zinc-blende AlP [F-43m], Cu on Al's site, charge -2 by PBEsol -> copper–phosphorus distance for the 4 closest phosphorus neighbors 2.28 Å, spring constant along the Cu–P axis for each of the 4 nearest P atoms 4.2 eV/Å²